Simulation summary

Formula	Space group	System	Method	Result
MgBeSiO4	Cmcm	-	r2SCAN meta-GGA	clamped-ion permittivity ε_∞ computed with the r2SCAN functional 2.86
Cs2Hf(O2)F4	C2, No. 5	-	r²SCAN+rVV10	ΔE_f -3.0 eV per atom
Ca6Sn2NH	Fm-3m	temperature: 300	r2SCAN meta-GGA	lattice contribution to the thermal conductivity at 300 K, maximized over direction (Boltzmann equation, r2SCAN functional) 3.79 W m-1 K-1; average lattice thermal conductivity κ_L at 300 K without isotope scattering (Boltzmann transport equation, r2SCAN) 3.86 W m-1 K-1; relative weight of four-phonon processes in the scattering of heat-conducting phonons at 300 K (r2SCAN Boltzmann transport) 14.6 %; phonon mean-free-path at a normalised accumulated thermal conductivity of 0.5 at 300 K (Peierls–Boltzmann equation, r²SCAN) 28.1 nm; BTE-calculated LTC along the a axis at 300 K using r2SCAN 3.79 W m-1 K-1; lattice contribution to the thermal conductivity along b at 300 K (Boltzmann transport, r2SCAN meta-GGA) 3.79 W m-1 K-1
Li4Mg2GaAl	Cmm2, No. 35	-	r2SCAN meta-GGA	room-temperature resistivity 9 μΩ-cm
Ag8SF6	R-3, No. 148	-	r²SCAN+rVV10	cell volume per atom 16 Å3/atom
Rb2Si2O5	C2/c, No. 15	temperature: 300	Boltzmann equation in PET-MAD, on a structure that the potential relaxed and DFT didn't	average lattice thermal conductivity at 300 K from the Boltzmann transport equation with a machine-learned potential 0.65 W m-1 K-1; BTE-calculated κ_latt in the direction of easiest heat flow at 300 K (ML interatomic potential) 0.79 W m-1 K-1; lattice contribution to the thermal conductivity at 300 K, minimized over direction (Boltzmann equation, ML interatomic potential) 0.54 W m-1 K-1; lattice thermal conductivity anisotropy ratio κ_max/κ_min at 300 K (BTE, machine-learned potential) 1.47; average lattice thermal conductivity without isotope scattering at 300 K from the Boltzmann transport equation with a machine-learned interatomic potential 0.66 W m-1 K-1; average fractional linewidth Γ/ω at T = 300 K from the phonon BTE with an ML potential 2.99 %
Cu2O3	I-4m2	-	r2SCAN meta-GGA	calculated density 5.29 g cm⁻³; signed distance to the hull of all other phases (positive above) 375 meV atom⁻¹; cohesive energy 3.51 eV per atom
ZrAsTe	Immm, No. 71	-	r2SCAN meta-GGA	computed VBM–CBM gap 0.0 eV